formula  symmetry  method  net spin moment [μB per atom]
Mg3Co4Ge4  I-43m, #217  r²SCAN  0.00
Hf3Nb2Si3  P63/mcm, #193  r²SCAN  0.00
PdCu2Cd  P4/mmm, #123  r²SCAN  0.00
CsLaS6  P4/nbm, #125  r²SCAN  0.00
Li2MnP2  I-42d, #122  r²SCAN  0.60
CsBi2F7  Cmmm, #65  GGA-PBEsol  0.00
HfZr3  P63/mmc  r²SCAN  0.00
Na2SrPb  P63/mmc, #194  r²SCAN  0.00